Calculated properties

H-terminated Si0.75Ge0.25(001)-(2×1) apart from the reaction site, pseudomorphically strained to Si (−1.0%), reaction Cl* + H* → HCl(g) (recombinative desorption) at the two atoms of one dimer (Si-Cl and Ge-H), slab model with a 2.36 nm² lateral cell / rev-vdW-DF2//r²SCAN+rVV10 (remark: r2SCAN+rVV10 missed its lab check on barriers; no saddle was found; one random arrangement of the alloy) / activation barrier 2.32 eV
clean TiN(100), reaction [C4H10N]* + Ru(tmm)(CO)3 → [C4H10N]Ru(tmm)(CO)2* + CO (Ru(tmm)(CO)3 = tricarbonyl(trimethylenemethane)ruthenium) at a full inhibitor layer of butylamine (bound by BuNH2 → C4H10N* + ½ H2; 5.6 per nm²), 1.78 nm² of surface per supercell / rev-vdW-DF2//r²SCAN+rVV10 (remark: not checked against measurements; from a constrained structure, not a true saddle; its electronic state is in doubt) / activation barrier (from the adsorbed state) 4.04 eV
Si(110) surface with its remaining dangling bonds terminated by H, reaction B(CH3)3(g) → B(CH3)2* + CH3* (dissociative adsorption) at two bonded surface atoms (bare Si and bare Si), slab model with a 1.25 nm² lateral cell / HSE06-D3(BJ)//r²SCAN+rVV10 with a CCSD(T) cluster correction (remark: r2SCAN+rVV10 missed its lab check on barriers) / activation barrier (from the adsorbed state) 0.31 eV / transition-state energy (relative to the separated reactants) -0.06 eV / reverse barrier 1.96 eV / overall barrier (largest rise from any state to a later one) 0.31 eV
4H-SiC(000-1) slab with the remaining surface sites capped by H atoms, reaction SiH3* + H* → SiH2* + H2(g) (elimination from an adsorbed fragment; the group's H leaves with the other site's H) at two neighbouring top atoms (C-SiH3 and C-H), simulation box cross-sectional area: 0.98 nm2 / rev-vdW-DF2//r²SCAN+rVV10 (remark: not checked against measurements) / activation barrier 3.57 eV / reverse barrier (from the adsorbed products) 1.80 eV
Si0.5Ge0.5(100)-(2×1):H surface (one H per dimer atom), reaction Si-H* + Zr(NMe2)4 → Si-Zr(NMe2)3* + HNMe2 (ligand exchange on a hydrogen-ended surface), slab model with a 1.22 nm² lateral cell / r²SCAN+rVV10 (remark: not checked against measurements; a lower path may exist; one random arrangement of the alloy) / activation barrier (from the adsorbed state) 0.49 eV / transition-state energy (relative to the separated reactants) -0.20 eV / reverse barrier (from the adsorbed products) 0.42 eV / overall barrier (largest rise from any state to a later one, desorption included) 0.49 eV
bare monoclinic ZrO2(-111), reaction HfCl3* → HfCl2* + Cl* (further dissociation; following HfCl4 → HfCl3* + Cl*; the grafted Hf is bonded to two O of the surface), 1.33 nm² cell / rev-vdW-DF2//r²SCAN+rVV10 (remark: not checked against measurements) / activation barrier 0.73 eV / reverse barrier 0.13 eV
α-cristobalite SiO2(101) terminated by 4.9 non-geminal single silanol groups per nm², reaction O-Si(nPr)Cl2* + H → O-Si(nPr)Cl* + HCl (ligand's removal by a hydrogen atom; following O-H* + Si(nPr)Cl3 → O-Si(nPr)Cl2* + HCl; the grafted Si is bonded to one O of the surface), slab model with a 1.63 nm² lateral cell / HSE06-D3(BJ)//r²SCAN+rVV10 (remark: not checked against measurements) / activation barrier (from the adsorbed state) 0.75 eV / transition-state energy (relative to the separated reactants) 0.74 eV / reverse barrier (from the adsorbed products) 0.64 eV / overall barrier (largest rise from any state to a later one, desorption included) 0.75 eV
amorphous Si3N4 with 4.3 NH2 and 4.3 NH per nm², reaction Mo(cht)(CO)3 → Mo(cht)(CO)2* + CO (Mo(cht)(CO)3 = tricarbonyl(cycloheptatriene)molybdenum), 1.16 nm² cell / rev-vdW-DF2//r²SCAN+rVV10 (remark: r2SCAN+rVV10 missed its lab check on barriers; its edge-sharing tetrahedra may be unusually reactive; one patch of a glass that a learned potential made; the slab has a lower form) / activation barrier (from the adsorbed state) 1.52 eV / transition-state energy (relative to the separated reactants) 0.73 eV
hydroxylated anatase TiO2(001), OH_t density = 4.7 nm⁻² (t = terminal), reaction O-H* + SiMe3(NMe2) → O-SiMe3* + HNMe2 (first ligand exchange), slab model with a 1.28 nm² lateral cell / RPBE//r²SCAN+rVV10 (remark: r2SCAN+rVV10 missed its lab check on barriers; a barrierless path may exist; a higher saddle may lie on the way; a lower path may exist; the saddle covers only a later part of the step) / activation barrier (from an intermediate) 1.24 eV / transition-state energy (relative to the separated reactants) 0.93 eV / reverse barrier (from the adsorbed products) 1.50 eV
bare ruthenium(0001), reaction Hf(OtBu)4 → Hf(OtBu)3* + OtBu* (Hf(OtBu)4 = tetrakis(tert-butoxo)hafnium), 1.57 nm² of surface per supercell / r²SCAN+rVV10 (remark: this method missed its lab check on barriers; a lower path may exist; crowded by its periodic images; the saddle may be that of another motion) / activation barrier (from the adsorbed state) 0.46 eV / transition-state energy (relative to the separated reactants) -2.44 eV
H-covered GaN(0001), with one In atom in the nearest like top site that isn't bonded to the site, reaction H* + H* → H2(g) (recombinative desorption) at two neighbouring top atoms (Ga-H and Ga-H), θ(H) = 3/4, in-plane cell area 1.05 nm² / HSE06-D3(BJ)//r²SCAN+rVV10 (remark: r2SCAN+rVV10 missed its lab check on barriers) / activation barrier 2.67 eV
otherwise hydrogen-covered Al0.25Ga0.75N(0001) surface, reaction Mg(C5H5)2(g) + NH2* → NH(MgC5H5)* + C5H6(g) (exchange with a surface group; the two bonds swap partners) at a surface Ga atom, H coverage of 3/4 monolayer, adjacent Ga-H group, surface supercell of 1.04 nm² / r²SCAN+rVV10 (remark: not checked against measurements; a higher saddle may lie on the way; one random arrangement of the alloy; the saddle covers only a later part of the step; the surface rearranged as it relaxed) / activation barrier (from the start of the path) 2.08 eV / transition-state energy (relative to the separated reactants) 0.30 eV / reverse barrier (from the adsorbed products) 0.60 eV
a-Al2O3 surface covered with fluorine at 7.2 atoms/nm², reaction MoF6 → MoF5* + F*, 1.11 nm² of surface per supercell / r²SCAN+rVV10 (remark: this method missed its lab check on barriers; a lower, reacted state exists; includes a rearrangement of the surface; one patch of a glass that a learned potential made; the slab has a lower form) / activation barrier (from the adsorbed state) 0.15 eV
native oxide of molybdenum, modeled as amorphous MoO3 with 4.1 OH per nm², reaction C6H11O* + H* → C6H12O at a full inhibitor layer of 3-hexyne (bound by hexyne + H* → C6H11*; 2.7 per nm²), 1.46 nm² of surface per supercell / rev-vdW-DF2//r²SCAN+rVV10 (remark: r2SCAN+rVV10 missed its lab check on layers' densities and losses; one patch of a glass that a learned potential made; the reference surface relaxed to a lower form) / activation barrier 1.20 eV / reaction energy (to the adsorbed products) 0.80 eV / reaction energy (to the separated products) 2.47 eV / desorption energy of the gaseous product 1.67 eV
amorphous HfO2 with 6.7 OH per nm², reaction WCl5 → WCl4* + Cl*, 1.19 nm² cell / rev-vdW-DF2//r²SCAN+rVV10 (remark: r2SCAN+rVV10 missed its lab check on barriers; a higher saddle may lie on the way; includes a rearrangement of the surface; one patch of a glass that a learned potential made; other bonds change too) / activation barrier (from the adsorbed state) 0.32 eV
Mo(110), with half a layer of O in threefold hollows (2×1), etch step *Mo + *OH + HF(g) → *Mo-F + H2O(g) (HF turning OH into H2O; once the site has reacted with 1 HF), periodic surface cell, 1.12 nm² in area / r²SCAN+rVV10 (remark: not checked against measurements; a lower path may exist) / activation barrier (from the adsorbed state) 0.30 eV / transition-state energy (relative to the separated reactants) -0.29 eV / reverse barrier (from the adsorbed products) 0.09 eV